Q: What does r2SCAN+U+rVV10 give for B$_{2}$NiO$_{6}$Pb in R$\bar{3}$?
A: The enthalpy of formation is -1.93 eV per atom.

Task: estimate the r²SCAN result for interstitial B (B$_{\mathrm{i}}$) in HfNZr$_{2}$ in Cmc2$_{1}$.
Answer: B–host binding energy for a single guest atom 0.84 eV, effective volume of one added boron atom 7.3 Å^3 and change in total magnetic moment of the cell on adding one B atom 0.00 μ_B

Task: estimate the r²SCAN result for Ho$_{5}$Tl$_{3}$ in I4/mcm.
Answer: ρ 10.58 g/cm^3, energy relative to competing phases 29 meV atom⁻¹ and DOS at the Fermi level 0.48 per eV per atom

Task: estimate the r²SCAN result for FeHf15N8 in Imm2.
Answer: net magnetization 0.00 μ_B/atom

Task: estimate the HSE06+D3 result for thallium bismuth telluride (TlBiTe$_{2}$) in R$\bar{3}$m.
Answer: net magnetization 0.00 μ_B/atom

Q: What does r²SCAN give for Mg$_{7}$O$_{64}$SrZn$_{56}$ in Cm?
A: The mean atomic volume is 11.9 A^3/atom.

Q: What does r²SCAN give for Al$_{9}$CoNiRb in P$\bar{6}$m2?
A: The signed spin polarisation of the current (majority +, minority −) is 0.00 %, the smallest principal plasma frequency is 2.58 eV, the maximum directional plasma frequency ω$_{p}$,max is 4.45 eV, the resistivity–MFP product is 37.5 10⁻¹⁶ Ω m², the resistivity × electron MFP, best axis is 21.2 10⁻¹⁶ Ω m² and the ρλ along the worst axis is 60.6 10⁻¹⁶ Ω m².

Q: What does r²SCAN give for Mn$_{16}$Rh$_{15}$Si$_{16}$W in Cm?
A: The net magnetization is 1.24 μ_B/atom.